Calculated properties

Within r²SCAN+U, monoclinic Pu2PaF12 (#12) is found to have an E_form of -4.02 eV per atom.
monoclinic CrNi2K2Se4 (#12) was studied in DFT-r2SCAN, where its E_form equals -0.83 eV per atom.